DFT results

crystal, system, functional, remark, result
a free-standing (210) film of 12 cation layers cut from antipolar orthorhombic (Pbca) Hf0.5Zr0.5O2, "indexed on a 10.0 × 5.2 × 5.1 Å cell, Hf and Zr in alternate planes, bare", r²SCAN+rVV10, the same calculation in HSE06 missed its lab check; the k-mesh can miss a band edge, "ionisation energy (from the bulk band edge, face with the higher vacuum level) 6.42 eV; ionisation energy (from the bulk band edge, face with the lower vacuum level) 6.23 eV"
Pca2_1 ZrO2 (111) slab in vacuum (2 cation layers), "spontaneous polarization along c, positive termination gains 1 F⁻ and negative termination has 1 O swapped for F, both per 46 Å²", HSE06 on r²SCAN+rVV10 geometries, not checked against measurements; the k-mesh can miss a band edge, ionisation energy (polarization's positive face) 8.34 eV; ionisation energy (polarization's negative face) 7.71 eV; electron affinity (polarization's positive face) 3.00 eV; electron affinity (polarization's negative face) 2.37 eV; computed band gap (counting any surface states) 5.34 eV
a free-standing (101) film of 8 cation layers cut from polar orthorhombic (Pca21) HfO2, "polar axis c, with 1 HF taken up on each face per 36 Å² cell", HSE06 on r²SCAN+rVV10 geometries, this method missed its lab check; sensitive to the arrangement of H; the k-mesh can miss a band edge, "ionisation energy (from the bulk band edge, polarization's positive face) 7.32 eV; ionisation energy (from the bulk band edge, polarization's negative face) 10.09 eV"